First-principles data

* quartz (SiO₂) (P3₂21, #154), Irᵢ center, net spin 0 μB at charge -1 and 1 μB at charge -2, in a metastable form at charge -2: DD-r2SCAN (remark: one vibration describes it poorly; such values missed their lab check) Huang–Rhys factor in charge state -1, starting from the geometry of charge state -2 61, ħω_eff, charge state q = -1, along the -1/-2 configuration coordinate 23 meV, ħω_eff, charge state q = -2, along the -1/-2 configuration coordinate 24 meV, emission FWHM at 0 K for hole capture in charge state -2 0.52 eV
* monoclinic HfO₂ (P2₁/c, #14), Re_Hf center, net spin 2 μB at charge -1 and 3 μB at charge -2: DD-r2SCAN (remark: a lower electronic state was found; one charge is never the lowest (negative U); the spin is unsure; one vibration describes it poorly; such values missed their lab check) Huang–Rhys factor in charge state -1, starting from the geometry of charge state -2 92, ħω_eff, charge state q = -1, along the -1/-2 configuration coordinate 23 meV, ħω_eff, charge state q = -2, along the -1/-2 configuration coordinate 18 meV
* beta-Si₃N₄ (P6₃/m, #176), N_Si center, net spin 0 μB at charge -3 and 1 μB at charge -4, in a metastable form at charge -3: HISS (remark: a lower electronic state was found; one charge is never the lowest (negative U); the same atoms are lower as another defect; an unsure charge correction; one vibration describes it poorly; such values missed their lab check) Huang–Rhys factor in charge state -3, starting from the geometry of charge state -4 23, ħω_eff, charge state q = -3, along the -3/-4 configuration coordinate 66 meV, ħω_eff, charge state q = -4, along the -3/-4 configuration coordinate 55 meV, emission FWHM at 0 K for hole capture in charge state -4 0.49 eV